compound  symmetry  system  theory  remark  result
Ta$_{2}$Ru$_{4}$CoNi intermetallic  P4/mmm  -2% uniaxial strain along [001]  PBEsol  doubtful  E$_{strained}$ − E$_{unstrained}$ 3.163 meV/atom
Nb$_{3}$Ru intermetallic  Cmcm  +3% biaxial strain in the (001) plane  PET-OMAD-S (machine-learned potential)  -  E$_{strained}$ − E$_{unstrained}$ 22.16 meV/atom; average in-plane stress (σ$_{xx}$ + σ$_{yy}$)/2 (tensile > 0) 7.075 GPa
TiMo$_{3}$ intermetallic  R-3m  +3% biaxial strain in the (11-20) plane, other dimensions held  SevenNet-0 (machine-learned potential)  -  E$_{strained}$ − E$_{unstrained}$ 37.34 meV/atom; average in-plane stress (σ$_{xx}$ + σ$_{yy}$)/2 (tensile > 0) 11.64 GPa
double perovskite NaLa$_{2}$TaO$_{6}$  -  +0.8% biaxial strain in the (100) plane  PET-OMat-S (machine-learned potential)  -  E$_{strained}$ − E$_{unstrained}$ 1.138 meV/atom; average in-plane stress (σ$_{xx}$ + σ$_{yy}$)/2 (tensile > 0) 1.541 GPa
ScBiO$_{4}$ (scandium bismuth oxide)  Cmmm  +1% biaxial strain in the (010) plane, other dimensions held  vdW-DF3-opt1  -  E$_{strained}$ − E$_{unstrained}$ 3.254 meV/atom; average in-plane stress (σ$_{xx}$ + σ$_{yy}$)/2 (tensile > 0) 4.205 GPa
rhombohedral bismuth triselenide  R-3m  -0.5% uniaxial strain along [11-20]  PET-OMat-S+D3(BJ) (machine-learned potential)  -  E$_{strained}$ − E$_{unstrained}$ 0.088 meV/atom; uniaxial stress σ (positive in tension) -0.225 GPa
LaCoGe (lanthanum cobalt germanide)  P4/nmm  -2.25% biaxial strain in the (001) plane  SevenNet-l3i5 (machine-learned potential)  -  E$_{strained}$ − E$_{unstrained}$ 6.232 meV/atom; average in-plane stress (σ$_{xx}$ + σ$_{yy}$)/2 (tensile > 0) -2.101 GPa
AgInTe2  I-42d  +1% biaxial strain in the (100) plane  PBEsol  -  E$_{strained}$ − E$_{unstrained}$ 0.840 meV/atom; average in-plane stress (σ$_{xx}$ + σ$_{yy}$)/2 (tensile > 0) 0.408 GPa
brookite (titania)  -  +1.12% shear strain between [001] and [010]  GFN1-xTB (tight binding)  -  E$_{strained}$ − E$_{unstrained}$ 0.230 meV/atom; shearing stress 0.706 GPa
orthorhombic-I hafnium dioxide  Pbca  +1% uniaxial strain along [100]  PBEsol  -  E$_{strained}$ − E$_{unstrained}$ 1.043 meV/atom; uniaxial stress σ (positive in tension) 3.341 GPa
B11 TiAu  P4/nmm  -2% biaxial strain in the (001) plane  rSCAN  doubtful  E$_{strained}$ − E$_{unstrained}$ 6.495 meV/atom
AgZnNbO$_{4}$ (silver zinc niobium oxide)  I-4  -0.75% biaxial strain in the (001) plane  PBEsol  -  E$_{strained}$ − E$_{unstrained}$ 0.237 meV/atom; average in-plane stress (σ$_{xx}$ + σ$_{yy}$)/2 (tensile > 0) -0.249 GPa
B$_{6}$PBi$_{3}$Sb$_{2}$  P3m1  +1.6% uniaxial strain along [1-100]  SevenNet-0 (machine-learned potential)  -  E$_{strained}$ − E$_{unstrained}$ 1.505 meV/atom; uniaxial stress σ (positive in tension) 1.641 GPa
MgCdZn$_{2}$O$_{4}$ (magnesium cadmium zinc oxide)  R3m  +2% uniaxial strain along [0001], other dimensions held  r²SCAN  -  E$_{strained}$ − E$_{unstrained}$ 3.612 meV/atom; uniaxial stress σ (positive in tension) 4.623 GPa
Ag2HfS2Se  C2/m  -2% uniaxial strain along [010]  PBEsol  -  E$_{strained}$ − E$_{unstrained}$ 1.775 meV/atom; uniaxial stress σ (positive in tension) -1.292 GPa
BaCaTaNbO6  F-43m  +3% uniaxial strain along [001], other dimensions held  MACE-MPA-0 (machine-learned potential)  -  E$_{strained}$ − E$_{unstrained}$ 11.18 meV/atom; uniaxial stress σ (positive in tension) 8.242 GPa